Simulation summary

We ran r2SCAN+rVV10 on La3AgSnSe7 (P63) and found that its calculated band gap is 1.71 eV.